DFT results

DFT-PBEsol run on Bi₂S₃, two-dimensional (2D) nanosheet, +3.6% in-plane biaxial strain finished: ionization potential = 6.50 eV
DFT-r2SCAN run on CuZn₂I₆, two-dimensional (2D) nanosheet, keeping the CuNi₂I₆ lattice finished: ionization potential = 5.73 eV
DFT-r2SCAN run on BiSbTe₃, two-dimensional (2D) nanosheet (remark: doubtful) finished: ionization potential = 5.36 eV
DFT-PBE run on MoSe₂, two-dimensional (2D) nanosheet finished: ionization potential = 5.32 eV
HSE06@PBE run on ordered BaSn₀.₅Ge₀.₅Te₂, two-dimensional (2D) nanosheet (remark: doubtful) finished: ionization potential = 3.62 eV
DFT-HSE06 run on InBiPF, two-dimensional (2D) nanosheet (remark: doubtful) finished: ionization potential = 5.06 eV
DFT-PBE run on AuCl, sheet, +0.5% biaxial strain in its plane finished: ionization potential = 5.82 eV
PBE0@PBE run on GaSe, two-dimensional (2D) nanosheet finished: ionization potential = 6.61 eV
DFT-r2SCAN run on Sb₂STe₂, two-dimensional (2D) nanosheet finished: ionization potential = 5.44 eV
DFT-HSE06 run on SnSSe, sheet (remark: doubtful) finished: ionization potential = 6.83 eV
DFT (LDA) run on PbSnO₂, two-dimensional (2D) nanosheet, +1.6% in-plane biaxial strain finished: ionization potential = 4.79 eV
RPBE run on ordered Sb₂Se₀.₅Te₂.₅, two-dimensional (2D) nanosheet finished: ionization potential = 4.69 eV